Simulation summary

crystal  space group  functional  result
Li2CuRhO4  P2/m  r2SCAN  total magnetic moment per atom 0.0 μB/atom
AcCuTh2N4  Cmcm  r2SCAN  energy above the hull (EAH) 0.0 meV/atom; cohesive energy per atom 6.22 eV per atom; mass density 10.17 g/cm³; SOC-corrected formation energy -1.414 eV per atom
C15 TmIr2  -  r2SCAN  σ_abs/V for a small spherical nanoparticle in water at λ = 400–700 nm 11 μm²/μm³; σ_abs/V for a small spherical nanoparticle in water at λ = 700–1350 nm 3.3 μm²/μm³
C7H6N6O2  P-1  r²SCAN+rVV10  electron effective mass at 12° from [01−1] 7.6 m_e; electron effective mass at 14° from [111] 11 m_e; m_e* at 16° from the (100) plane normal 38 m_e
MnIn4SnS8  R3m  r2SCAN  (ρλ)_max (worst transport axis) 123 ×10⁻¹⁶ Ω m²; spin polarization of the current 45 %
Ba3In2F12  P4/mbm  r2SCAN  bulk elastic modulus 66 GPa
Cu2ZnF6  Pnnm  r²SCAN+U  copper 3d occupation number per atom 9.1; centroid of the occupied Cu 3d PDOS (E_VBM = 0) -2.71 eV; zinc 3d occupation number per atom 10; centroid of the occupied Zn 3d PDOS (E_VBM = 0) -3.17 eV; fluorine 2p occupation number per atom 5.7; centroid of the occupied F 2p PDOS (E_VBM = 0) -3.02 eV
Ca2AuAs  Fm-3m  r2SCAN  energy above the hull (EAH) 57 meV/atom; cohesive energy per atom 3.71 eV per atom; mass density 6.20 g/cm³; SOC-corrected formation energy -1.079 eV per atom
Sc8P3Se4  C2/m  r2SCAN  (ρλ)_max (worst transport axis) 28.7 ×10⁻¹⁶ Ω m²
Y5Al3C4  P4/mbm  r2SCAN  stiffness coefficient c11 200 GPa; stiffness coefficient c12 47.0 GPa; stiffness coefficient c13 63.7 GPa; stiffness coefficient c33 227 GPa; stiffness coefficient c44 87.5 GPa; stiffness coefficient c66 68.8 GPa
Mg2Ag6Ga  P42/mnm  r2SCAN  σ_abs/V for a small spherical nanoparticle in water at λ = 400–700 nm 17 μm²/μm³; σ_abs/V for a small spherical nanoparticle in water at λ = 700–1350 nm 2.1 μm²/μm³
Ra2ZnPuO6  Fm-3m  r2SCAN  electron DOS mass m_de 12 m_e; effective conduction band density of states (300 K) 1.1e+21 cm⁻³; ΔE to next CB (same spin) 0.00 eV; m_h 6.3 m_e; m*_DOS,h 5.7 m_e; hole effective density of states (Nv) at 300 K 3.4e+20 cm⁻³
RbSeF5  Pnma  r2SCAN  a-axis electron effective mass 0.95 m_e; electron effective mass m_e* along the b direction 1.3 m_e; electron effective mass along c 1.9 m_e
Sc3Zr3TaN8  R-3m  r2SCAN  D(E_F) 0.15 per eV per atom
ScRu2Al10  Cmcm  r2SCAN  σ_abs/V for a small spherical nanoparticle in water at λ = 400–700 nm 10 μm²/μm³; σ_abs/V for a small spherical nanoparticle in water at λ = 700–1350 nm 3.6 μm²/μm³
CdAl2SeS3  P1  r²SCAN shifted to the HSE06 gap  static index of refraction (electronic only) 2.21; ion-clamped dielectric constant 4.90; real refractive index (589 nm) 2.30; long-wavelength Δn 0.033; birefringence at 589 nm 0.038; V_d 19
Mg3MoN3  Cmcm  r2SCAN  total magnetic moment per atom 0.0 μB/atom
InTeF  P21/m  r²SCAN+rVV10  volume per atom 25 A^3/atom
CaY2Cu3  P4/mmm  r2SCAN  unscreened Drude plasma energy 4.94 eV; lowest bare plasma energy over all polarisations 4.20 eV; energy of the lowest plasmon mode 10.20 eV; LSPR quality factor −ε′/ε″ (λ = 633 nm) 0.62; percentage of solar radiation absorbed by an opaque slab 37 %; daylight transmission at 10 nm thickness 53 %
Mg2SnN  R-3m  r2SCAN  tin 5s density of states at the Fermi energy per eV per tin atom 0.069; tin 5p density of states at the Fermi energy per eV per tin atom 0.68; nitrogen 2p density of states at the Fermi energy per eV per nitrogen atom 0.12
BaUSi2O8  Cmcm  r2SCAN  silicon 3p occupation number per atom 0.9; centroid of the occupied Si 3p PDOS (E_VBM = 0) -4.37 eV; oxygen 2p occupation number per atom 4.9; centroid of the occupied O 2p PDOS (E_VBM = 0) -2.33 eV
LiUCl4  I41/a  r²SCAN+U  average volume of lithium atoms by Bader partitioning 3.8 Å3; average volume of uranium atoms by Bader partitioning 20.9 Å3; average volume of chlorine atoms by Bader partitioning 30.4 Å3
ScTi2Ni3  P4/mmm  r2SCAN  volume per atom 14 A^3/atom
MgZr4Au5  P4/mmm  r2SCAN  plasma energy 5.79 eV; Fermi-surface rms average of v_F 5.93 ×10⁵ m/s; ρ·λ 9.29 ×10⁻¹⁶ Ω m²; lowest Drude plasma frequency 4.90 eV; highest plasma frequency ω_p in any direction 6.19 eV; ρ × λ (best axis) 7.91 ×10⁻¹⁶ Ω m²